DFT results

* β-Si<sub>3</sub>N<sub>4</sub>(0001) surface with 6.0 Cl atoms and 6.0 NH groups per nm², etch step (*N)2(*NH)SiCl + HF(g) + H2O(g) → (*N)2(*NH)SiF + HCl(g) + H2O(g) (HF replacing Cl, with H2O as the proton's relay), 1.50 nm² slab model: transition-state theory on r2SCAN+rVV10 (remark: this method missed its lab check on barriers) log10 of the rate constant of crossing the barrier in s⁻¹ (from the adsorbed state, 25 °C) -11.9, log10 of the rate constant of crossing the barrier in s⁻¹ (from the adsorbed state, 250 °C) -2.2, log10 of the rate constant of crossing the barrier in s⁻¹ (from the adsorbed state, 600 °C) 2.9
* OH-terminated α-cristobalite SiO<sub>2</sub>(101), 4.9 single SiOH/nm², reaction O-Mn(C5H5)* + N2H4 → O-Mn(NHNH2)* + CpH (co-reactant's ligand exchange; following O-H* + MnCp2 → O-Mn(C5H5)* + CpH; the grafted Mn is bonded to one O and one OH of the surface), lateral cell area of 1.63 nm²: transition-state theory on r2SCAN+rVV10 (remark: this method missed its lab check on barriers; the products lie above the transition state; the reference surface isn't in its lowest form) log10 of the rate constant of crossing the barrier in s⁻¹ (from the adsorbed state, 400 °C) 5.6